Relaxed structures from a DFT study of Ni on Ge's site at the Lomer edge dislocation in Ge (Fd-3m)

They can include metastable forms and reference structures, such as a clean host or a free molecule. Learned potentials proposed many of the starting structures, and made any amorphous part.

The defect in the dipole's cell (Ge559Ni, charge -1, net moment 1 μB), relaxed in r2SCAN:
560
Lattice="19.962 -20.1924 -2.0262 19.9653 20.1924 1.9898 0 0 16.0607" pbc="T T T"
Ge 20.034 -18.034 -0.018
Ge 18.151 -16.552 -0.018
Ge 22.143 -16.591 -0.021
Ge 20.484 -12.27 -0.019
Ge 24.498 -12.27 -0.023
Ge 16.58 -12.21 -0.015
Ge 12.646 -12.091 -0.011
Ge 14.652 -10.768 -0.013
Ge 18.554 -10.79 -0.016
Ge 22.495 -10.819 -0.022
Ge 26.568 -10.847 -0.025
Ge 8.646 -6.772 -0.007
Ge 12.638 -6.775 -0.011
Ge 16.519 -6.606 -0.014
Ge 20.399 -6.484 -0.021
Ge 24.433 -6.446 -0.024
Ge 28.562 -6.307 -0.028
Ge 32.663 -6.315 -0.031
Ge 10.642 -5.474 -0.009
Ge 6.782 -5.264 -0.007
Ge 14.504 -5.268 -0.012
Ge 18.357 -5.054 -0.016
Ge 22.341 -5.026 -0.02
Ge 26.407 -4.952 -0.022
Ge 34.817 -4.957 -0.032
Ge 30.62 -4.782 -0.029
Ge 9.402 -1.309 -0.009
Ge 11.896 -1.309 -0.009
Ge 5.635 -0.821 -0.003
Ge 15.666 -0.817 -0.012
Ge 1.601 -0.745 -0.001
Ge 19.716 -0.726 -0.007
Ge 37.486 -0.691 -0.035
Ge 23.794 -0.623 0.013
Ge 27.826 -0.589 -0.035
Ge 33.377 -0.554 -0.03
Ge 25.707 0.902 0.167
Ge 19.677 -19.444 1.99
Ge 22.328 -15.156 1.987
Ge 18.344 -15.133 1.989
Ge 20.385 -13.699 1.988
Ge 24.42 -13.738 1.984
Ge 16.506 -13.583 1.992
Ge 10.635 -9.436 1.997
Ge 14.657 -9.426 1.994
Ge 18.559 -9.394 1.991
Ge 22.5 -9.365 1.985
Ge 26.571 -9.341 1.982
Ge 30.61 -9.337 1.98
Ge 8.626 -8.104 2
Ge 12.649 -8.109 1.996
Ge 16.584 -7.979 1.993
Ge 20.489 -7.913 1.988
Ge 24.502 -7.915 1.984
Ge 28.586 -7.826 1.981
Ge 10.646 -4.173 1.999
Ge 6.871 -3.902 2
Ge 14.423 -3.904 1.996
Ge 18.181 -3.635 1.99
Ge 22.169 -3.589 1.985
Ge 26.286 -3.484 1.982
Ge 34.948 -3.494 1.977
Ge 30.613 -3.252 1.98
Ge 8.874 -2.597 1.999
Ge 12.419 -2.6 1.998
Ge 5.192 -2.218 2.004
Ge 16.103 -2.22 1.993
Ge 20.06 -2.15 1.99
Ge 24.082 -2.101 1.986
Ge 37.145 -2.111 1.972
Ge 28.272 -1.972 1.984
Ge 32.975 -1.975 1.976
Ge 8.275 1.972 2.002
Ge 13.033 1.973 1.996
Ge 4.1 2.114 2.006
Ge 17.229 2.122 1.992
Ge 21.331 2.213 1.988
Ni 25.03 2.161 1.982
Ge 36.036 2.222 1.975
Ge 28.759 2.573 1.98
Ge 32.338 2.606 1.979
Ge 10.651 3.239 1.998
Ge 6.3 3.495 2.001
Ge 15.01 3.495 1.995
Ge 19.158 3.607 1.991
Ge 23.271 3.683 1.989
Ge 26.638 3.733 1.982
Ge 34.35 3.903 1.977
Ge 30.54 4.162 1.98
Ge 8.62 7.827 1.999
Ge 12.673 7.826 1.997
Ge 16.755 7.921 1.993
Ge 20.755 7.933 1.988
Ge 24.66 7.973 1.985
Ge 28.577 8.09 1.983
Ge 10.647 9.334 1.998
Ge 14.686 9.343 1.995
Ge 18.75 9.38 1.992
Ge 22.693 9.4 1.986
Ge 26.58 9.424 1.984
Ge 30.593 9.417 1.981
Ge 24.736 13.585 1.984
Ge 16.828 13.742 1.994
Ge 20.86 13.702 1.99
Ge 22.899 15.136 1.987
Ge 18.919 15.16 1.991
Ge 25.701 0.905 3.803
Ge 20.041 -18.034 3.997
Ge 18.161 -16.551 3.997
Ge 22.147 -16.59 3.994
Ge 20.484 -12.27 3.996
Ge 24.498 -12.27 3.992
Ge 16.58 -12.21 4
Ge 12.646 -12.094 4
Ge 14.651 -10.769 4
Ge 18.554 -10.791 3.998
Ge 22.495 -10.819 3.993
Ge 26.568 -10.847 3.99
Ge 8.646 -6.774 4.008
Ge 12.638 -6.776 4.003
Ge 16.52 -6.606 4.001
Ge 20.399 -6.484 3.996
Ge 24.433 -6.446 3.991
Ge 28.563 -6.307 3.99
Ge 32.664 -6.315 3.988
Ge 10.643 -5.475 4.006
Ge 6.783 -5.264 4.008
Ge 14.504 -5.268 4.003
Ge 18.357 -5.054 3.997
Ge 22.341 -5.025 3.992
Ge 26.407 -4.951 3.987
Ge 34.818 -4.957 3.985
Ge 30.62 -4.782 3.989
Ge 9.402 -1.309 4.006
Ge 11.896 -1.309 4.004
Ge 5.636 -0.82 4.012
Ge 15.664 -0.818 3.997
Ge 1.601 -0.744 4.013
Ge 19.713 -0.727 3.987
Ge 37.486 -0.69 3.979
Ge 23.792 -0.624 3.958
Ge 27.821 -0.587 4
Ge 33.377 -0.554 3.983
Ge 7.865 0.556 4.009
Ge 13.433 0.555 4.003
Ge 3.758 0.695 4.013
Ge 17.546 0.696 3.997
Ge 21.606 0.764 3.978
Ge 35.606 0.821 3.982
Ge 29.349 1.286 3.981
Ge 31.837 1.309 3.986
Ge 10.647 4.775 4.006
Ge 6.433 4.959 4.009
Ge 14.861 4.958 4.002
Ge 18.925 5.041 3.994
Ge 22.862 5.078 3.969
Ge 26.691 5.206 3.954
Ge 34.458 5.265 3.983
Ge 30.585 5.468 3.984
Ge 8.593 6.307 4.007
Ge 12.7 6.306 4.004
Ge 16.832 6.453 4.001
Ge 20.847 6.519 4.004
Ge 24.716 6.607 4
Ge 28.566 6.731 3.97
Ge 32.587 6.766 3.982
Ge 14.687 10.846 4.003
Ge 18.752 10.828 4.001
Ge 22.693 10.795 3.993
Ge 26.589 10.765 3.99
Ge 24.665 12.214 3.992
Ge 16.752 12.276 4.002
Ge 20.765 12.275 3.997
Ge 12.675 12.362 4.005
Ge 19.1 16.595 3.999
Ge 23.083 16.553 3.996
Ge 21.205 18.038 3.996
Ge 25.157 2.176 5.924
Ge 19.679 -19.443 6.005
Ge 22.33 -15.156 6.002
Ge 18.348 -15.132 6.005
Ge 20.388 -13.698 6.003
Ge 24.422 -13.737 5.999
Ge 16.511 -13.581 6.009
Ge 10.632 -9.443 6.007
Ge 14.657 -9.428 6.008
Ge 18.558 -9.395 6.007
Ge 22.499 -9.365 6
Ge 26.571 -9.342 5.998
Ge 30.611 -9.337 5.996
Ge 8.629 -8.105 6.016
Ge 12.646 -8.114 6.008
Ge 16.582 -7.98 6.008
Ge 20.488 -7.914 6.003
Ge 24.501 -7.916 5.998
Ge 28.586 -7.827 5.996
Ge 10.647 -4.173 6.013
Ge 6.872 -3.902 6.015
Ge 14.422 -3.905 6.011
Ge 18.183 -3.63 6.001
Ge 22.178 -3.567 5.984
Ge 26.286 -3.488 5.996
Ge 34.949 -3.492 5.992
Ge 30.619 -3.251 6.002
Ge 8.875 -2.598 6.014
Ge 12.42 -2.599 6.012
Ge 5.193 -2.218 6.019
Ge 16.102 -2.218 6.007
Ge 20.061 -2.14 5.996
Ge 24.103 -2.073 5.977
Ge 37.146 -2.11 5.987
Ge 28.269 -1.981 5.997
Ge 32.977 -1.972 5.991
Ge 8.275 1.972 6.017
Ge 13.023 1.971 6.01
Ge 4.102 2.114 6.021
Ge 17.198 2.114 6.004
Ge 21.227 2.162 5.991
Ge 36.052 2.221 5.989
Ge 28.819 2.593 5.982
Ge 32.37 2.599 5.991
Ge 10.647 3.238 6.013
Ge 6.301 3.496 6.017
Ge 14.995 3.494 6.009
Ge 19.115 3.602 6.001
Ge 23.104 3.649 5.97
Ge 26.807 3.891 5.991
Ge 34.372 3.904 5.991
Ge 30.592 4.167 5.992
Ge 8.62 7.827 6.015
Ge 12.674 7.825 6.012
Ge 16.756 7.92 6.009
Ge 20.757 7.933 6.01
Ge 24.665 7.984 6
Ge 28.571 8.076 5.983
Ge 10.648 9.334 6.013
Ge 14.687 9.342 6.011
Ge 18.75 9.38 6.013
Ge 22.691 9.403 6.002
Ge 26.587 9.427 5.999
Ge 30.588 9.407 5.986
Ge 24.737 13.585 6
Ge 16.828 13.742 6.01
Ge 20.86 13.702 6.005
Ge 22.899 15.136 6.003
Ge 18.919 15.16 6.006
Ge 20.043 -18.034 8.013
Ge 18.163 -16.55 8.013
Ge 22.148 -16.59 8.01
Ge 20.485 -12.269 8.012
Ge 24.498 -12.27 8.007
Ge 16.583 -12.209 8.017
Ge 12.651 -12.091 8.019
Ge 14.655 -10.766 8.018
Ge 18.557 -10.788 8.016
Ge 22.496 -10.818 8.008
Ge 26.569 -10.847 8.005
Ge 8.649 -6.773 8.023
Ge 12.635 -6.783 8.019
Ge 16.52 -6.606 8.015
Ge 20.402 -6.476 8.004
Ge 24.43 -6.447 8.005
Ge 28.562 -6.308 8.004
Ge 32.664 -6.315 8.005
Ge 10.645 -5.474 8.021
Ge 6.784 -5.265 8.023
Ge 14.503 -5.272 8.018
Ge 18.358 -5.05 8.011
Ge 22.347 -5.013 7.999
Ge 26.403 -4.954 8.004
Ge 34.816 -4.954 7.999
Ge 30.619 -4.784 8.004
Ge 9.401 -1.309 8.021
Ge 11.895 -1.31 8.021
Ge 5.636 -0.821 8.027
Ge 15.661 -0.82 8.015
Ge 1.602 -0.744 8.028
Ge 19.699 -0.74 8.01
Ge 23.74 -0.686 8.003
Ge 37.488 -0.69 7.995
Ge 27.833 -0.563 7.999
Ge 33.381 -0.553 7.998
Ge 7.865 0.556 8.024
Ge 13.43 0.555 8.017
Ge 3.759 0.695 8.028
Ge 17.538 0.697 8.012
Ge 21.582 0.758 8.004
Ge 25.612 0.832 7.987
Ge 35.61 0.823 7.997
Ge 29.353 1.315 7.997
Ge 31.845 1.313 8
Ge 10.648 4.775 8.021
Ge 6.434 4.959 8.024
Ge 14.861 4.956 8.017
Ge 18.927 5.033 8.01
Ge 22.903 5.049 7.996
Ge 26.737 5.255 8
Ge 34.464 5.267 7.999
Ge 30.601 5.47 8
Ge 8.594 6.307 8.022
Ge 12.701 6.306 8.02
Ge 16.835 6.451 8.016
Ge 20.866 6.492 8.008
Ge 24.732 6.609 8.005
Ge 28.599 6.763 8.002
Ge 32.597 6.771 8
Ge 14.688 10.845 8.02
Ge 18.753 10.828 8.019
Ge 22.694 10.796 8.009
Ge 26.592 10.765 8.008
Ge 24.667 12.213 8.008
Ge 16.752 12.277 8.019
Ge 20.765 12.276 8.013
Ge 12.676 12.361 8.021
Ge 19.101 16.596 8.014
Ge 23.084 16.554 8.011
Ge 21.206 18.039 8.011
Ge 19.68 -19.443 10.02
Ge 22.33 -15.156 10.018
Ge 18.348 -15.132 10.021
Ge 20.388 -13.698 10.019
Ge 24.422 -13.738 10.014
Ge 16.511 -13.582 10.024
Ge 10.633 -9.443 10.035
Ge 14.658 -9.426 10.026
Ge 18.562 -9.388 10.022
Ge 22.499 -9.364 10.016
Ge 26.57 -9.342 10.013
Ge 30.611 -9.338 10.01
Ge 8.63 -8.104 10.031
Ge 12.647 -8.113 10.031
Ge 16.584 -7.976 10.025
Ge 20.494 -7.903 10.019
Ge 24.501 -7.914 10.014
Ge 28.585 -7.828 10.011
Ge 10.646 -4.173 10.029
Ge 6.872 -3.902 10.03
Ge 14.421 -3.906 10.026
Ge 18.179 -3.635 10.02
Ge 22.163 -3.59 10.016
Ge 26.276 -3.493 10.013
Ge 34.947 -3.492 10.007
Ge 30.609 -3.246 10.01
Ge 8.874 -2.597 10.029
Ge 12.419 -2.6 10.028
Ge 5.193 -2.218 10.034
Ge 16.1 -2.22 10.023
Ge 20.056 -2.147 10.02
Ge 24.08 -2.104 10.016
Ge 37.145 -2.109 10.002
Ge 28.244 -1.966 10.013
Ge 32.974 -1.97 10.007
Ge 8.275 1.972 10.032
Ge 13.022 1.971 10.025
Ge 4.103 2.114 10.036
Ge 17.195 2.113 10.022
Ge 21.216 2.156 10.018
Ge 25.156 2.212 10.016
Ge 36.054 2.221 10.005
Ge 28.828 2.597 10.01
Ge 32.374 2.598 10.01
Ge 10.648 3.239 10.029
Ge 6.302 3.496 10.032
Ge 14.994 3.494 10.026
Ge 19.11 3.603 10.021
Ge 23.09 3.646 10.018
Ge 26.825 3.902 10.013
Ge 34.375 3.905 10.008
Ge 30.6 4.172 10.01
Ge 8.621 7.827 10.03
Ge 12.675 7.825 10.027
Ge 16.759 7.917 10.024
Ge 20.769 7.916 10.019
Ge 24.664 7.976 10.015
Ge 28.588 8.094 10.013
Ge 10.648 9.333 10.029
Ge 14.69 9.34 10.026
Ge 18.758 9.37 10.022
Ge 22.694 9.4 10.016
Ge 26.588 9.423 10.015
Ge 30.6 9.42 10.011
Ge 24.738 13.585 10.014
Ge 16.827 13.745 10.024
Ge 20.861 13.705 10.02
Ge 22.901 15.136 10.017
Ge 18.919 15.162 10.021
Ge 20.041 -18.035 12.028
Ge 18.161 -16.551 12.028
Ge 22.147 -16.591 12.025
Ge 20.484 -12.27 12.027
Ge 24.497 -12.27 12.022
Ge 16.58 -12.209 12.031
Ge 12.645 -12.094 12.037
Ge 14.651 -10.768 12.034
Ge 18.555 -10.789 12.028
Ge 22.495 -10.819 12.024
Ge 26.568 -10.848 12.02
Ge 8.646 -6.773 12.039
Ge 12.639 -6.775 12.036
Ge 16.521 -6.604 12.034
Ge 20.403 -6.476 12.031
Ge 24.431 -6.447 12.023
Ge 28.562 -6.308 12.019
Ge 32.665 -6.317 12.012
Ge 10.643 -5.475 12.037
Ge 6.783 -5.264 12.038
Ge 14.505 -5.266 12.035
Ge 18.359 -5.049 12.032
Ge 22.348 -5.013 12.034
Ge 26.404 -4.953 12.023
Ge 34.817 -4.956 12.013
Ge 30.619 -4.784 12.015
Ge 9.401 -1.31 12.036
Ge 11.895 -1.31 12.036
Ge 5.636 -0.821 12.042
Ge 15.661 -0.82 12.031
Ge 1.603 -0.745 12.044
Ge 19.699 -0.74 12.031
Ge 23.74 -0.687 12.028
Ge 37.488 -0.691 12.01
Ge 27.834 -0.563 12.027
Ge 33.381 -0.553 12.015
Ge 7.865 0.556 12.04
Ge 13.43 0.555 12.034
Ge 3.759 0.695 12.043
Ge 17.538 0.696 12.031
Ge 21.582 0.757 12.032
Ge 25.612 0.831 12.045
Ge 35.61 0.823 12.012
Ge 29.354 1.314 12.023
Ge 31.846 1.313 12.019
Ge 10.648 4.775 12.037
Ge 6.434 4.958 12.04
Ge 14.862 4.956 12.034
Ge 18.927 5.033 12.032
Ge 22.904 5.049 12.039
Ge 26.737 5.255 12.026
Ge 34.465 5.266 12.016
Ge 30.601 5.469 12.021
Ge 8.594 6.307 12.037
Ge 12.701 6.305 12.035
Ge 16.835 6.451 12.032
Ge 20.867 6.492 12.031
Ge 24.732 6.608 12.025
Ge 28.6 6.763 12.024
Ge 32.597 6.77 12.017
Ge 14.689 10.843 12.033
Ge 18.753 10.828 12.026
Ge 22.695 10.796 12.023
Ge 26.592 10.765 12.021
Ge 24.668 12.213 12.022
Ge 16.753 12.276 12.028
Ge 20.765 12.276 12.025
Ge 12.679 12.357 12.034
Ge 19.1 16.596 12.029
Ge 23.084 16.554 12.026
Ge 21.205 18.039 12.026
Ge 19.677 -19.444 14.036
Ge 22.328 -15.156 14.033
Ge 18.344 -15.133 14.037
Ge 20.385 -13.699 14.034
Ge 24.42 -13.738 14.03
Ge 16.506 -13.582 14.039
Ge 10.634 -9.436 14.045
Ge 14.657 -9.426 14.04
Ge 18.558 -9.394 14.036
Ge 22.499 -9.365 14.031
Ge 26.571 -9.342 14.028
Ge 30.61 -9.337 14.024
Ge 8.626 -8.104 14.046
Ge 12.648 -8.109 14.043
Ge 16.583 -7.979 14.039
Ge 20.488 -7.914 14.034
Ge 24.502 -7.916 14.031
Ge 28.585 -7.827 14.027
Ge 10.647 -4.172 14.044
Ge 6.872 -3.902 14.046
Ge 14.424 -3.902 14.043
Ge 18.184 -3.629 14.04
Ge 22.179 -3.569 14.048
Ge 26.286 -3.488 14.029
Ge 34.95 -3.493 14.022
Ge 30.62 -3.253 14.018
Ge 8.875 -2.597 14.045
Ge 12.42 -2.599 14.044
Ge 5.192 -2.218 14.049
Ge 16.104 -2.216 14.041
Ge 20.063 -2.14 14.045
Ge 37.146 -2.11 14.018
Ge 28.27 -1.982 14.028
Ge 32.978 -1.973 14.022
Ge 8.275 1.972 14.048
Ge 13.024 1.971 14.042
Ge 17.199 2.114 14.04
Ge 21.227 2.162 14.044
Ge 36.052 2.221 14.021
Ge 28.82 2.592 14.039
Ge 32.371 2.599 14.028
Ge 10.647 3.238 14.044
Ge 6.301 3.496 14.047
Ge 14.995 3.494 14.042
Ge 19.115 3.603 14.043
Ge 26.808 3.89 14.034
Ge 34.372 3.904 14.024
Ge 30.592 4.166 14.028
Ge 8.62 7.827 14.045
Ge 12.674 7.825 14.043
Ge 16.757 7.919 14.039
Ge 20.757 7.933 14.028
Ge 24.664 7.984 14.03
Ge 28.571 8.075 14.044
Ge 10.647 9.332 14.044
Ge 14.688 9.34 14.04
Ge 18.75 9.38 14.032
Ge 22.691 9.403 14.03
Ge 26.587 9.427 14.03
Ge 30.588 9.407 14.036
Ge 24.737 13.585 14.029
Ge 16.828 13.742 14.037
Ge 20.86 13.702 14.034
Ge 22.899 15.136 14.032
Ge 18.919 15.161 14.035
Ge 24.102 -2.074 14.056
Ge 4.102 2.113 14.051
Ge 25.158 2.175 14.107
Ge 23.105 3.648 14.066
Ge 13.434 0.555 16.049
Ge 17.547 0.697 16.048
Ge 35.606 0.821 16.027
Ge 29.349 1.286 16.04
Ge 31.838 1.309 16.033
Ge 14.86 4.958 16.049
Ge 18.924 5.042 16.048
Ge 34.458 5.266 16.032
Ge 30.585 5.467 16.037
Ge 16.831 6.453 16.047
Ge 20.847 6.518 16.035
Ge 24.716 6.606 16.031
Ge 32.586 6.766 16.035
Ge 14.687 10.845 16.047
Ge 18.752 10.828 16.043
Ge 22.693 10.795 16.04
Ge 26.588 10.766 16.039
Ge 24.665 12.214 16.037
Ge 16.752 12.276 16.045
Ge 20.764 12.275 16.041
Ge 12.676 12.361 16.049
Ge 19.101 16.595 16.044
Ge 23.084 16.553 16.041
Ge 21.206 18.039 16.041
Ge 7.865 0.556 16.055
Ge 3.758 0.695 16.059
Ge 21.608 0.765 16.059
Ge 10.647 4.775 16.051
Ge 6.433 4.959 16.055
Ge 22.862 5.077 16.067
Ge 26.691 5.206 16.07
Ge 8.593 6.307 16.053
Ge 12.699 6.305 16.05
Ge 28.566 6.731 16.058
